We ran B3LYP-D4/C-PCM with no outer waters on [MoO3(C7H4O3)(H2O)]2- in aqueous media (distorted octahedral, singlet, ligand bound by 1 carboxyl O and 1 phenolic O; ligand, in any protonation state: salicylate) and found that its molybdenum–phenolic O bond length is 2.077 angstrom, its Mo–O(carboxyl) bond length is 2.193 angstrom, its shortest Mo–oxo bond length is 1.742 angstrom, its r_max(Mo=O) is 1.754 angstrom and its Mo–O distance to the aqua ligand is 2.548 angstrom.